Calculated properties

orthorhombic SrCuO₂, biaxially strained by -0.5% in the (001) plane by PBE -> volume 14.6 Å³ per atom